Simulation summary

## ordered Zr1.5Ti0.5B (Cm)
r2SCAN results
mean nearest-neighbour (NN) distance of zirconium for a coordination number of 3: 2.537 Å
mean nearest-neighbour (NN) distance of titanium for a coordination number of 3: 2.373 Å

## Ni3Sn (P6_3/mmc), Cd replacing Ni, 1 out of 18
r2SCAN results
cell length a: 5.304 Å
lattice parameter c: 4.273 Å
mean distance between the dopant and its 12 nearest neighbours: 2.704 Å
per-atom volume change ΔV/V_0: 3.406 %

## La3BiO6 (R-3), Sr replacing La, 1 out of 12
PBEsol results
total spin magnetic moment of the cell: 1 μB
highest spin magnetic moment among all atomic sites: 0.123 μB

## Ta8V (I4/mmm)
rMS-RPBEl results
N(E) within ~0.2 eV of E_F: 1.392 states/eV per atom